First-principles data

With r2SCAN+rVV10, we obtain for the reaction SiH3CH3(g) → SiH3* + CH3* (dissociative adsorption; the two halves go to the two atoms of one dimer) at whichever two nearby dimer atoms give the lowest path (bare Si and bare Si) on adsorbate-free Si(001)-(2×1) (surface supercell of 2.36 nm²) a ZPE shift of the forward reaction barrier, from the adsorbed state of -0.03 eV, a zero-point energy correction to the transition-state energy relative to the separated reactants of 0.00 eV, a ZPE(adsorbed state before reaction) − ZPE(separated reactants) of 0.03 eV and a ZPE(product) − ZPE(separated reactants) of 0.03 eV.

Calculations on the reaction O-SiH(NMe2)2* + H2O2 → O-Si(NMe2)2(OH)* + H2O (oxidant's insertion; following O-H* + SiH(NMe2)3 → O-SiH(NMe2)2* + HNMe2; the grafted Si is bonded to one O of the surface) on α-cristobalite SiO2(101) with 4.9 single silanols per nm² (1.63 nm² cell) with r2SCAN+rVV10 yield a ZPE shift of the forward reaction barrier, from the adsorbed state of -0.10 eV, a zero-point energy correction to the transition-state energy relative to the separated reactants of -0.03 eV, a ZPE(adsorbed state before reaction) − ZPE(separated reactants) of 0.07 eV and a ΔZPE of reaction (separated reactants → separated products) of 0.02 eV.

With r2SCAN+rVV10, we obtain for the etch step (*Si)Ge(OH)3 + H2O(g) → *SiH + Ge(OH)4(g) (H2O breaking the last Ge-Si back bond; once the site has reacted with 2 H2O) on hydrogen-passivated Si0.5Ge0.5(100)-2×1 surface with a single H bonded to every dimer atom (initial d(Ge-O) = 1.78, 1.79, 1.80 Å and d(Ge-Si) = 2.39 Å at the reacting Ge, 2.39 Å bond broken, cell area 1.22 nm²) (remark: one random arrangement of the alloy; the saddle covers only part of the step) a zero-point energy term ΔZPE in the reaction barrier from the adsorbed state of -0.04 eV and a ZPE correction to the transition-state energy relative to the separated reactants of 0.05 eV.